Computed values

| Compound | System | Method | Remark | Result |
|---|---|---|---|---|
| sinoite (disilicon dinitride oxide) | vacant O site (VO), charge -1, spin 1/2, about C1 symmetry, nucleus: N with 3 Si at 1.71 to 1.83 Å, 3.52 Å from the atom with the most spin | DFT-HSE06 | - | a_iso(¹⁴N) 31.4 MHz; ¹⁴N anisotropic hyperfine constant b (A∥ = a + 2b) 1.35 MHz; ¹⁴N quadrupole coupling constant e²qQ/h -2.26 MHz; quadrupole asymmetry parameter 0.23; integrated spin magnetization in the atom's Voronoi volume 0.043 electrons; local s-channel spin population (PAW-sphere projection) 0.010 electrons |
| gas-phase dissociative electron attachment e⁻ + AsH2(tBu) → AsH(tBu) + H⁻ | - | CCSD(T)//ωB97X-D3(BJ) | not checked against measurements | 0 K thermochemical threshold energy 2.39 eV |